crystal	case	functional	remark	result
amorphous In-Ga oxide (In:Ga = 1:1)	Ga atom (bonded to 5 O at 1.85 to 2.00 Å), defect-free, quenched sample 4	DFT (r2SCAN)	such values missed their lab check; a learned potential made the glass	⁷¹Ga C_Q -13.7 MHz; EFG tensor asymmetry 0.65
wurtzite AlN with Ga on 83.3% of the cation sites	stress-free, one quasi-random Ga40Al8N48 cell, single domain	r²SCAN+rVV10	not checked against measurements	elastic constant C<sub>11</sub> 371 GPa; elastic constant C<sub>12</sub> 137 GPa; elastic constant C<sub>13</sub> 99 GPa; elastic constant C<sub>33</sub> 405 GPa; elastic constant C<sub>44</sub> 100 GPa
amorphous InGaZnO<sub>4</sub>	O atom (bonded to 1 In, 1 Ga and 1 Zn; 3.04 Å from the defect) at an O vacancy holding two H (charge 0; as two H on metals; the missing O was bonded to 1 In, 1 Ga and 1 Zn; nearest metals Ga at 1.9 Å, Zn at 2.3 Å, In at 2.5 Å, Ga at 2.8 Å and Ga at 3.1 Å)	LAK on r²SCAN geometries	such values missed their lab check; a learned potential made the glass; includes a lasting rearrangement of the glass	¹⁷O QCC (C_Q) 4.86 MHz
the reaction CH3N(CH)CH3* → CH3N(C)CH3* + H* on Al/Rh-terminated RhAl(110)	-	r²SCAN+rVV10//rev-vdW-DF2	not checked against measurements	reaction energy E<sub>rxn</sub>, non-interacting separate adsorbates -0.50 eV